Formula	Symmetry	Theory	Permittivity at 633 nm (ε1)	Permittivity at 633 nm (ε2)
PtPdSb$_4$	P2$_1$/c	r²SCAN	12	37
BiY$_6$Sb$_2$Se$_3$	C2/m	r²SCAN+rVV10	5.7	5.8
Ba3Si2N4	Imma	r²SCAN	3.1	1.5
YZr2Pd9	P4/mmm	r²SCAN	32	35
V$_3$P	I$\bar{4}$	r²SCAN	1.3	31
Ni$_2$YCaP$_2$	P$\bar{3}$m1	r²SCAN	3.3	9.5
perovskite-type Rh$_3$TbB	-	r²SCAN	14	28
GaV$_8$C$_4$	C2/m	r²SCAN	2.1	23
Ba3InGa4	C2/m	r²SCAN	-2.8	13
AuAg$_5$Sr$_6$	Cmmm	r²SCAN	0.18	7.4
RuWTi$_2$	P4/mmm	r²SCAN	2.5	24
ScZr2Zn	Immm	r²SCAN	-1.3	23
Al$_2$Pd$_5$Ta	I4/mmm	r²SCAN	19	32
Pd$_9$ZrCa$_2$	P4/mmm	r²SCAN	11	25
CuRh$_2$Ti$_3$	Cmmm	r²SCAN	-0.67	11
In$_3$ZnLa$_4$	P4/mmm	r²SCAN	-1.2	25
InZn$_3$Ba$_2$	Fmmm	r²SCAN	-6.7	6.6
InAg$_2$Ca	P6$_3$/mmc	r²SCAN	-8.7	5.6
CrRh2	I4/mmm	r²SCAN	-14	38
ErHg3	P63/mmc	r²SCAN	-16	14
ZrHf$_4$Sc$_3$	Pmm2	r²SCAN	3.8	22
AgMgY$_2$	Fm$\bar{3}$m	r²SCAN	-2.2	12
BiLa$_3$Te$_2$	Cmmm	r²SCAN+rVV10	5.3	5.9
PrOs4As12	Im-3	r²SCAN	17	13